Formula & Space group & System & Functional & Remark & Result \\
\hline
cubic ZnTe & F$\bar{4}$3m & screw-oriented perfect dislocation, Burgers vector b = 1/2⟨110⟩, ξ = ⟨110⟩, lowest-energy core configuration among those tried, dipole supercell, d$_{core}$–core = 21 Å & dielectric-dependent r2SCAN hybrid on r2SCAN geometries & the same calculation in HSE06 missed its lab check & highest filled level above the bulk valence band (with a bulk gap of 2.5 eV) 0.13 eV; lowest empty level above the bulk valence band (with a bulk gap of 2.5 eV) 2.37 eV \\
SiC & F-43m & 90° Shockley partial, Burgers vector 1/6⟨112⟩, line along ⟨110⟩, glide plane (111), core structure: glide set, with the double-period reconstruction, dipole array with cores 15 Å apart & dielectric-dependent r2SCAN hybrid on r2SCAN geometries & the same calculation in HSE06 missed its lab check & highest filled level above the bulk valence band (over both cores, with a bulk gap of 2.6 eV) 0.56 eV; lowest empty level above the bulk valence band (over both cores, with a bulk gap of 2.6 eV) 2.66 eV \\
hexagonal GaN & P6$_3$mc & 90° Shockley partial dislocation on the basal plane, b = 1/3⟨1-100⟩, ξ ∥ ⟨11-20⟩, gliding on (0001), best core geometry from the search, dipole configuration under periodic boundary conditions, core spacing 15 Å & HSE06 on r2SCAN geometries & this method missed its lab check & highest filled level above the bulk valence band (over both cores, with a bulk gap of 3.21 eV) 0.83 eV; lowest empty level above the bulk valence band (over both cores, with a bulk gap of 3.21 eV) 2.78 eV \\
AlN & P63mc & Frank–Shockley partial, Burgers vector 1/6⟨2-203⟩, line along ⟨11-20⟩, fault plane (0001), lowest core structure found, dipole array with cores 16 Å apart & HSE06 on r2SCAN geometries & this method missed its lab check & highest filled level above the bulk valence band (over both cores, with a bulk gap of 5.59 eV) 2.04 eV; lowest empty level above the bulk valence band (over both cores, with a bulk gap of 5.59 eV) 3.72 eV \\
cubic AlSb & F$\bar{4}$3m & Frank partial at the edge of a vacancy-type faulted loop, partial with b = 1/3⟨111⟩ bounding a (111) stacking fault, ξ ∥ ⟨110⟩, lowest-energy core of those found, dipole supercell with cores 18 Å apart & HSE06 on r2SCAN geometries & this method missed its lab check & highest filled level above the bulk valence band (over both cores, with a bulk gap of 1.79 eV) 0.20 eV; lowest empty level above the bulk valence band (over both cores, with a bulk gap of 1.79 eV) 1.28 eV \\
hexagonal InN & P6$_3$mc & sessile 1/6⟨20-23⟩ partial bounding an I1 basal stacking fault, (0001) stacking fault bounded by 1/6⟨2-203⟩ partials running along ⟨11-20⟩, minimum-energy core found, arrayed dipoles with a core-to-core spacing of 15 Å & LAK on r2SCAN geometries & the same calculation in HSE06 missed its lab check; the cell has little or no gap, so it may not be converged; bands overlap or are partly filled & highest filled level above the bulk valence band (over both cores, with a bulk gap of 0.23 eV) 1.00 eV; lowest empty level above the bulk valence band (over both cores, with a bulk gap of 0.23 eV) 1.10 eV \\
AlAs & F-43m & 90° Shockley partial, Burgers vector 1/6⟨112⟩, line along ⟨110⟩, glide plane (111), core structure: glide set, with the double-period reconstruction, dipole array with cores 20 Å apart & HSE06 on r2SCAN geometries & this method missed its lab check & highest filled level above the bulk valence band (over both cores, with a bulk gap of 2.09 eV) 0.77 eV; lowest empty level above the bulk valence band (over both cores, with a bulk gap of 2.09 eV) 1.68 eV \\
cubic InAs & F$\bar{4}$3m & 90° partial dislocation of Shockley type, Burgers vector 1/6⟨112⟩, line along ⟨110⟩, glide plane (111), core structure: glide set, with the single-period reconstruction, dipole array with cores 21 Å apart & LAK on r2SCAN geometries & the same calculation in HSE06 missed its lab check; a filled level lies in the conduction band, which a lone core would probably empty & highest filled level above the bulk valence band (over both cores, with a bulk gap of 0.26 eV) 0.40 eV; lowest empty level above the bulk valence band (over both cores, with a bulk gap of 0.26 eV) 0.55 eV \\
cubic ZnS & F$\bar{4}$3m & non-dissociated 60° dislocation, dislocation with b = 1/2⟨110⟩ lying along ⟨110⟩ in the (111) slip plane, lowest-lying core structure located, periodic dipole model, 18 Å between cores & HSE06 on r2SCAN geometries & this method missed its lab check & highest filled level above the bulk valence band (over both cores, with a bulk gap of 3.38 eV) 1.01 eV; lowest empty level above the bulk valence band (over both cores, with a bulk gap of 3.38 eV) 3.14 eV \\
cubic ZnSe & F$\bar{4}$3m & screw-oriented perfect dislocation, Burgers vector b = 1/2⟨110⟩, ξ = ⟨110⟩, lowest-energy core configuration among those tried, dipole supercell, d$_{core}$–core = 20 Å & DFT-r2SCAN & the same calculation in HSE06 missed its lab check & highest filled level above the bulk valence band (with a bulk gap of 1.88 eV) 0.12 eV; lowest empty level above the bulk valence band (with a bulk gap of 1.88 eV) 1.77 eV \\
cubic BAs & F$\bar{4}$3m & screw-oriented perfect dislocation, Burgers vector 1/2⟨110⟩, line along ⟨110⟩, core structure: shuffle set, in the middle of a six-membered ring, dipole array with cores 17 Å apart & DFT-r2SCAN & the same calculation in HSE06 missed its lab check & highest filled level above the bulk valence band (with a bulk gap of 1.4 eV) 0.15 eV; lowest empty level above the bulk valence band (with a bulk gap of 1.4 eV) 0.81 eV \\
cubic GaP & F$\bar{4}$3m & screw-oriented perfect dislocation, Burgers vector b = 1/2⟨110⟩, ξ = ⟨110⟩, lowest-energy core configuration among those tried, dipole supercell, d$_{core}$–core = 19 Å & dielectric-dependent r2SCAN hybrid on r2SCAN geometries & the same calculation in HSE06 missed its lab check & highest filled level above the bulk valence band (with a bulk gap of 2.35 eV) 0.24 eV; lowest empty level above the bulk valence band (with a bulk gap of 2.35 eV) 2.02 eV \\
cubic Si & Fd$\bar{3}$m & 30° partial dislocation of Shockley type, Burgers vector 1/6⟨112⟩, line along ⟨110⟩, glide plane (111), core structure: glide set, with its core atoms paired along the line, dipole array with cores 18 Å apart & dielectric-dependent r2SCAN hybrid on r2SCAN geometries & the same calculation in HSE06 missed its lab check & highest filled level above the bulk valence band (with a bulk gap of 1.14 eV) 0.15 eV; lowest empty level above the bulk valence band (with a bulk gap of 1.14 eV) 1.10 eV \\
cubic BN & F$\bar{4}$3m & 30° partial dislocation of Shockley type, Burgers vector 1/6⟨112⟩, line along ⟨110⟩, glide plane (111), core structure: shuffle set, without the glide set's core column, dipole array with cores 12 Å apart & dielectric-dependent r2SCAN hybrid on r2SCAN geometries & the same calculation in HSE06 missed its lab check & highest filled level above the bulk valence band (over both cores, with a bulk gap of 6.68 eV) 0.55 eV; lowest empty level above the bulk valence band (over both cores, with a bulk gap of 6.68 eV) 3.53 eV \\
cubic C & Fd$\bar{3}$m & 90° partial dislocation of Shockley type, Burgers vector 1/6⟨112⟩, line along ⟨110⟩, glide plane (111), core structure: glide set, with the single-period reconstruction, dipole array with cores 12 Å apart & DFT-r2SCAN & the same calculation in HSE06 missed its lab check & highest filled level above the bulk valence band (with a bulk gap of 4.38 eV) 0.03 eV; lowest empty level above the bulk valence band (with a bulk gap of 4.38 eV) 3.73 eV \\
cubic BP & F$\bar{4}$3m & extrinsic Frank partial, partial with b = 1/3⟨111⟩ bounding a (111) stacking fault, ξ ∥ ⟨110⟩, lowest-energy core of those found, dipole supercell with cores 16 Å apart & HSE06 on r2SCAN geometries & this method missed its lab check; the cell has little or no gap, so it may not be converged & highest filled level above the bulk valence band (over both cores, with a bulk gap of 1.96 eV) 1.24 eV; lowest empty level above the bulk valence band (over both cores, with a bulk gap of 1.96 eV) 1.46 eV \\